Formula; Case; Method; Remark; Result
clean Ru(0001); reaction Si(nPr)(OMe)3 → Si(nPr)(OMe)2* + OMe* (Si(nPr)(OMe)3 = trimethoxy(propyl)silane), supercell area of 1.01 nm²; r2SCAN+rVV10; -; "q_Bader of the reacting Ru atom at the transition state -0.24 e; q_Bader of the reacting Si atom at the transition state 2.38 e; q_Bader of the reacting O atom at the transition state -1.18 e"
clean Cu(111); "reaction RuO4 → RuO3* + O* at a full inhibitor layer of 1,3-dimethylimidazol-2-ylidene (bound by IMe → C5H7N2* + ½ H2; 3.4 per nm²), supercell area of 1.48 nm²"; r2SCAN+rVV10; the inhibitors move aside, over an unknown barrier; "q_Bader of the reacting Ru atom at the transition state 1.54 e; q_Bader of the reacting O atom at the transition state -1.04 e"
amorphous RuO2 film on Ru(0001) bearing 3.8 OH/nm² (model of the native oxide on Ru); "reaction Hf(NMe2)4 → C8H23HfN4* + H* (by C-H scission; Hf(NMe2)4 = tetrakis(dimethylamido)hafnium) at a full inhibitor layer of (dimethylamino)trimethylsilane (bound by SiMe3(NMe2) + H* → SiC3H9* + C2H7N; 2.5 per nm²), supercell area of 1.57 nm²"; r2SCAN+rVV10; one patch of a glass that a learned potential made; "q_Bader of the reacting Ru atom at the transition state 0.99 e; q_Bader of the reacting O atom at the transition state -0.99 e; q_Bader of the reacting C atom at the transition state 0.34 e; q_Bader of the reacting H atom at the transition state 0.44 e"